InN (0001) face covered with adsorbed hydrogen, reaction SiH2Cl2(g) + H* → SiH2Cl* + HCl(g) (exchange with a surface group; the molecule's Cl atom bonds to the surface group's H atom, and the rest of the molecule stays on the surface) at a surface In atom, θ_H = 0.75 ML, cell area 1.30 nm² by transition-state theory on ωB97M-V//r2SCAN+rVV10 (remark: not checked against measurements; other bonds change too; the products lie above the transition state) -> log rate (base 10, s⁻¹ per free site) with the gas at 1 Torr as the initial state, at 400 °C -0.9, log rate (base 10, s⁻¹ per free site) with the gas at 1 Torr as the initial state, at 550 °C -0.3, log rate (base 10, s⁻¹ per free site) with the gas at 1 Torr as the initial state, at 700 °C 0.1
bare monoclinic ZrO2(-111) slab, etch step Br2(g) → Br (on 1 O) + Br (on 1 Zr) (Br2 breaking its Br-Br bond), 1.33 nm² supercell by transition-state theory on RPBE//r2SCAN+rVV10 (remark: not checked against measurements; a lower path may exist) -> log10 of the rate of passage through the TS in s⁻¹ per free site from the gas-phase reactant at 1 Torr and 600 °C -1.5